Calculated properties

Crystal; Symmetry; System; Theory; Remark; Result
bixbyite In2O3; -; selenium at the oxygen position (Se_{O}), total magnetic moment 1 μB for q = +5 and 0 μB for q = +4; HSE; "it has rearranged away from the named sites; one charge is never the lowest (negative U); an unsure charge correction; such values missed their lab check"; "relaxation energy in charge state +5, from the equilibrium geometry of charge state +4 0.90 eV; S (q = +5, from the q = +4 geometry) 33; effective phonon frequency ħΩ for charge state +5 in the +5/+4 configuration coordinate diagram 23 meV; relaxation energy in charge state +4, from the equilibrium geometry of charge state +5 0.99 eV; S (q = +4, from the q = +5 geometry) 37; effective phonon frequency ħΩ for charge state +4 in the +5/+4 configuration coordinate diagram 23 meV"
h-BN; #194; hydrogen at an interstitial site (H_{i}), total magnetic moment 0 μB for q = +1 and 1 μB for q = 0; DD-r2SCAN; one charge is never the lowest (negative U); "charge-state transition level (+/0) referenced to the VBM 4.20 eV; charge-state transition level (+/0) under the CBM 2.53 eV"
interfacial As-vacancy–2F complex at the Al2O3/GaAs(001) interface with As termination; -; 0.7 Å into the GaAs from its upper (001) interface with Al2O3, arsenic-terminated (interface 1); r²SCAN; "one site in one model; the defect moves or rebonds away from this site; includes a wider rearrangement of the stack; not checked against measurements"; binding energy (positive if bound) relative to 2 separate atoms of interstitial F 8.9 Å into the GaAs (Fermi level at the VBM of GaAs) 7.61 eV
amorphous gallium-zinc oxide (1:1 Ga:Zn); -; "Zn atom (neighbours O at 1.85, 1.92 and 1.95 Å; nearest metal Ga at 2.64 Å; 2.34 Å from the defect) at an O vacancy (charge +2; the missing O was bonded to 1 Ga and 3 Zn; nearest metals Ga at 2.1 Å, Zn at 2.2 Å, Zn at 2.3 Å, Zn at 2.4 Å and Zn at 3.7 Å)"; r²SCAN; "such values missed their lab check; a learned potential made the glass"; "QCC C_Q for Zn-67 48.6 MHz; electric field gradient asymmetry parameter 0.66"
oxygen vacancy near the Al2O3/Al0.25Ga0.75N(0001) interface; -; 2.9 Å into the amorphous Al2O3 from interface 2, the N face, (000-1), of Al0.25Ga0.75N against Al2O3, total charge +1, reaction: H in the O vacancy → the vacancy + H on a nearby anion; r2SCAN + transition-state theory with a kT/h prefactor; "one path at one site in one model; not checked against measurements"; "log10 of the ZPE-corrected forward rate constant in s⁻¹ at 125 °C -16.2; log10 of the ZPE-corrected forward rate constant in s⁻¹ at 400 °C -4.1; decadic logarithm of the ZPVE-corrected rate constant of the reverse reaction in s⁻¹ at 125 °C 10.6; decadic logarithm of the ZPVE-corrected rate constant of the reverse reaction in s⁻¹ at 400 °C 11.8"
clean Co(0001); -; Cl atom (bonded to 3 Co of the surface) of adsorbed atomic Cl, surface coverage 1.19 nm⁻²; PBEsol ΔSCF on r2SCAN+rVV10 geometries; not checked against measurements; Cl 2p3/2 binding energy shift relative to Cl bonded to H in gas-phase HCl (work function of the adsorbate-free surface added) -3.52 eV
Mo5Si3; #140; W5Si3-type, uniaxial tension along [100], other stress components relaxed; r²SCAN; -; "lateral strain in the [010] direction at 15% elongation -4.3 %; lateral strain in the [010] direction at 17.5% elongation -5.0 %; lateral strain in the [010] direction at 20% elongation -5.7 %; lateral strain in the [010] direction at 22.5% elongation -6.4 %"
β-Si3N4; -; rhodium at an interstitial site (Rh_{i}), charge -2, spin 1/2, about C3h symmetry, nucleus: N with 3 Si at 1.73 to 1.74 Å, 5.43 Å from the atom with the most spin, mean of 6 alike; DD-PBE0 on HSE06 geometries; this charge is never the stable one; "isotropic part of the nitrogen-14 hyperfine tensor 1.55 MHz; nitrogen-14 anisotropic hyperfine parameter (A∥ − a)/2 0.08 MHz; ¹⁴N nuclear quadrupole coupling constant -2.46 MHz; local spin population from Voronoi analysis 0.002 electrons"
isolated Rh atom dissolved in low-density a-SiO2; -; charge q = -1, EF − E_VBM = Eg/2, mean of the per-cell minimum-energy sites; HSE06 on r2SCAN geometries; "not checked against measurements; the glass is a bond-switching model"; solution energy referenced to the isolated Rh atom 0.96 eV
amorphous InGaZnO_x (In/Ga/Zn molar ratio 2/1/2); -; "O atom (bonded to 1 In, 1 Ga and 1 Zn; 3.84 Å from the defect) at an O vacancy with one H 2.2 Å away (charge -1; as H on metal; the missing O was bonded to 1 In and 3 Zn; the metals nearest to the vacant site are Zn at 1.5 Å, In at 1.9 Å, Zn at 2.4 Å, Zn at 2.5 Å and Zn at 3.7 Å)"; r²SCAN; "such values missed their lab check; a learned potential made the glass; metals trap two of the electrons, and in HSE06 such forms are almost never as stable as charge +1"; "NQCC C_Q for ¹⁷O 4.47 MHz; electric field gradient asymmetry parameter 0.45"
reaction HfCpNCl2* → HfCpCl2* + N* on Hf/N-terminated HfN(100); -; -; r2SCAN+rVV10//rev-vdW-DF2; this method puts whole depositions too far uphill; surface reaction energy ΔE, each adsorbate in its own cell 1.87 eV
CuAl2; #140; substitutional-interstitial Si-O pair (Si on the Cu site), theta-phase crystal structure, 96 atomic sites per supercell; r²SCAN; -; Si–O distance in the lowest-energy configuration found 3.09 Å
amorphous InGaZnO_x (In/Ga/Zn molar ratio 2/1/3); -; "Zn atom (bonded to 4 O; 3.68 Å from the defect) at an O vacancy (charge 0; the missing O was bonded to 2 In, 1 Ga and 1 Zn; nearest metals In at 1.7 Å, Zn at 1.9 Å, Ga at 2.1 Å, In at 2.7 Å and Zn at 3.7 Å)"; LAK on r2SCAN geometries; "such values missed their lab check; a learned potential made the glass"; QCC C_Q for Zn-67 24.6 MHz
unmodified ZrO2(-111) in the monoclinic phase; -; ordered monolayer of the sulfonic acid C6H6O3S (R-SO3H → RSO3* + H*, R = phenyl, H* on a surface anion), surface density 2.25 molecules per nm², 1 in each cell; rev-vdW-DF2; -; "average number of bonds formed with the substrate 2 per molecule; average O(molecule)–Zr(surface) bond distance 2.25 Å"
hydroxylated wurtzite ZnO(0001), with 5.6 bridging OH per nm²; -; "Sn atom (in ClHOSn; bonded to O and Cl, and to 2 O of the surface) of the adsorbed product of the step O-SnCl3* + H2O → O-SnCl2(OH)* + HCl (earlier: SnCl4 binds at O-H and loses Cl as HCl), coverage 0.92 per nm²"; HSE06 ΔSCF on r2SCAN+rVV10 geometries; "its lab check passed, but had no case like this; the slab has an unscreened polarization field; the slab's own field lowers the top's lines by roughly 0.2 eV against the substrate's; its calibration, in a metal, may not carry over; the product may have lower forms; less sure, as electrons probably drifted into a level that the hole pulls down"; Sn 3d5/2 core-level binding energy (CLBE, from the surface's pre-adsorption vacuum level, aligned to one measured peak) 490.15 eV
clean W(110); -; "reaction F* + SiF3* → SiF4 (ligand's removal by a reducing agent's fragment; following SiF4 → SiF3* + F*; the grafted Si is bonded to three W of the surface), 1.13 nm² surface cell"; RPBE//r2SCAN+rVV10; "not checked against measurements; a higher saddle may lie on the way; the saddle covers only part of the step"; ΔE‡_overall, largest rise from any state to a subsequent one, desorption step included 0.64 eV
C; #227; vacant C site at the Frank partial that borders an inserted extra plane, Burgers vector 1/3⟨111⟩, line along ⟨110⟩, fault plane (111), core structure: 5/7 ring, with every atom fourfold, one defect per 10.1 Å of line; r²SCAN; not checked against measurements; "charge transition level ε(0/-1) at the dislocation core, relative to the bulk VBM 2.98 eV; Fermi level above the bulk VBM at which the defect in the bulk changes between charge states +1 and 0 0.39 eV; Fermi level above the bulk VBM at which the defect in the bulk changes between charge states 0 and -1 1.81 eV; Fermi level above the bulk VBM at which the defect in the bulk changes between charge states -1 and -2 4.19 eV"
Al8Mo3; C2/m; interstitial N next to a vacancy of Al, vacancy on the 4i Al site whose nearest neighbor is Mo at 2.55 Å, cell with β = 101°; GGA-PBEsol; not checked against measurements; "formation energy above that of the most favorable N site, at the Al-rich extreme where the formation energy of a native defect falls to zero 1.61 eV; formation energy above that of the most favorable N site, at the Mo-rich extreme where the formation energy of a native defect falls to zero 0.65 eV; ΔEf relative to the most stable N site (midpoint chemical potentials) 1.11 eV"
amorphous indium-gallium oxide (2:1 In:Ga); -; "O atom (bonded to 2 In and 1 Ga; 1.75 Å from the defect) at interstitial H (charge -1; as a hydroxyl; nearest metals In at 2.5 Å, In at 2.7 Å, In at 2.7 Å, In at 2.7 Å and In at 2.8 Å)"; LAK on r2SCAN geometries; "such values missed their lab check; a learned potential made the glass; metals trap two of the electrons, and in HSE06 such forms are almost never as stable as charge +1; includes a lasting rearrangement of the glass"; NQCC C_Q for ¹⁷O 4.05 MHz
4H-SiC; -; pair made of silicon on the carbon site and carbon on the silicon site (Si_{C}–C_{Si}), 4H polytype, charge +1, spin 1/2, on the hexagonal site of C and the quasi-cubic site of Si, about Cs symmetry, nucleus: Si with 3 C at 1.85 to 1.87 Å and 1 Si at 2.26 Å, 2.26 Å from the atom with the most spin, mean of 2 alike; PBEsol on HSE06 geometries; the isotropic part lacks core polarization; "isotropic HFCC of ²⁹Si -10.7 MHz; axial component b of the ²⁹Si hyperfine tensor (A∥ = a + 2b) -12.9 MHz"
antiferrodistortive SrTiO3; -; vacancy on the strontium sublattice (V_{Sr}), total magnetic moment 1 μB for q = -1 and 0 μB for q = -2; HSE; "one charge is never the lowest (negative U); depends on the cell's size; the host itself traps this carrier about as well; may include a distortion of the host itself"; "charge-state transition level (−/2−) referenced to the VBM 0.28 eV; charge-state transition level (−/2−) under the CBM 3.07 eV"
Al(CH3)2–H bond-breaking step AlH(CH3)2* → Al(CH3)2* + H* on Al-terminated Al3Ta(110) with 3.6 N(CH3)2 nm⁻² preadsorbed; -; surface cell area 1.4 nm²; RPBE//rev-vdW-DF2; "this method puts whole depositions too far uphill; the layer rearranges into a higher form than its reference, and a lower one may exist"; surface reaction energy ΔE, each adsorbate in its own cell -0.36 eV
Sn diffusion along the coincidence interface of Cu(111) with N-terminated WC-type TaN(0001); -; surface cell ratio 4:3, misorientation 30°, ε1 = -0.6% and ε2 = -0.6% in TaN; RPBE; "the same calculation in r2SCAN missed its lab check; an idealized interface"; "excess energy of Sn on a substitutional site over the most favorable Sn configuration there 0.09 eV; relative energy of the substitutional Sn–vacancy pair on Cu sites, referenced to the most stable Sn state there 0.00 eV"
reaction of the F⁻ anion with SiF3–OSiH3 (model compound for SiO2) that cleaves the Si–O linkage in water; -; 3 additional explicit water molecules, 1 M etchant, associative mechanism; ωB97M-V/SMD//B3LYP-D4; this method missed its lab check; "ΔE‡_elec(gas) contribution to ΔG‡ (25 °C) 116.6 kJ mol⁻¹; continuum solvation contribution to the Gibbs energy of activation at 25 °C -83.3 kJ mol⁻¹; zero-point correction to the Gibbs free energy barrier at 25 °C -6.6 kJ mol⁻¹; thermal enthalpy contribution to ΔG‡ at 25 °C -9.0 kJ mol⁻¹; entropy correction (-TΔS) to the Gibbs activation energy at 25 °C 22.0 kJ mol⁻¹"
gas-phase oxidative addition Pt(acac)2 + CH4 → PtH(acac)2(CH3); -; acac: acetylacetonate; ωB97M-V//ωB97X-D3(BJ); this method missed its lab check on activation energies; H(TS) − ΣH(isolated starting reactants) at 298 K for step 1 of 2 on the singlet path 156.3 kJ mol⁻¹
wurtzite InN; P63mc; Hf on In's site, charge +1, no free-carrier scattering, 1e20 defects/cm³; PBEsol (partly with r2SCAN force constants) + T-matrix and Boltzmann transport; "the same calculation in r2SCAN missed its lab check on dopants that give free carriers; the defect's scattering is probably a little low; the host's gap nearly or wholly closes in this functional"; "κL (⊥ c, 300 K) 87.0 W m-1 K-1; phonon thermal conductivity parallel to the c-axis at T = 300 K 92.0 W m-1 K-1"
Ge vacancy near the interface of pseudomorphic Si on Si0.75Ge0.25(001); -; z = 7.5 Å into Si0.75Ge0.25, with z = 0 at interface 1, site surrounded by 2 Ge and 2 Si nearest neighbours; HSE; one site in one model; "integrated spin density in charge state +2 0.00 μ_B; shortest distance between neighbouring atoms across the vacancy, Si-Ge, charge state +2 3.85 Å"
MgO; Fm-3m; Al on Mg's site next to a vacancy of O, charge +1, atom: O with 1 Al at 1.94 Å and 5 Mg at 2.12 to 2.26 Å, 1.9 Å from the defect; PBEsol ΔSCF on r2SCAN geometries; such values missed their lab check; O 1s core-level shift relative to the perfect crystal 0.76 eV
gas-phase formation of ReClF5 and SiCl3F from ReF6 and SiCl4 via ligand exchange; -; -; PBE0-D3(BJ)//ωB97X-D3(BJ); "not checked against measurements; strong spin-orbit coupling is left out"; enthalpy of the doublet transition state relative to the separated reactants at 298 K 122.3 kJ mol⁻¹
BH3* → BH2* + H* on Mo(110) already carrying 6.2 × 10¹⁴ I adatoms/cm²; -; surface cell area 1.12 nm²; optB88-vdW//rev-vdW-DF2; the same calculation in rev-vdW-DF2 missed its lab check on clean surfaces' barriers; "reaction barrier measured from the adsorbed reactant 0.23 eV; reverse Ea relative to isolated adsorbed products 0.55 eV; ΔEa,app (covered − clean), with gas-phase reference states 0.78 eV"
FE PbZr0.5Ti0.5O3 (tetragonal, P4mm, (001) orientation) between the O-terminated (101) faces of two RuO2 electrodes shorted together; -; 11 cation planes thick, ending in (Zr,Ti)O2, ordered alloy, rutile RuO2 strained to fit the film, abrupt single-domain model; PBEsol with a finer k-mesh on r2SCAN+rVV10 geometries; "the same calculation in r2SCAN+rVV10 missed its lab check; the electrode is strained by up to 5.5%; an electrode reconstructed; sensitive to spin; includes any change in the interface's bonding"; n-type SBH difference between polarization states (away from minus toward the electrode) 1.04 eV
amorphous InGaZnO_x (In/Ga/Zn molar ratio 3/1/1); -; "Ga atom (bonded to 6 O; to 5 O without the defect; 3.98 Å from the defect) at an O vacancy with one H 2.2 Å away (charge -1; as H on metal; the missing O was bonded to 4 In; the metals nearest to the vacant site are In at 1.8 Å, In at 2.0 Å, In at 2.4 Å, In at 2.6 Å and In at 3.7 Å)"; HSE06 on r2SCAN geometries; "such values missed their lab check; a learned potential made the glass; it may ionize in a larger cell; metals trap two of the electrons, and in HSE06 such forms are almost never as stable as charge +1"; ⁷¹Ga NMR quadrupolar coupling parameter C_Q -12.3 MHz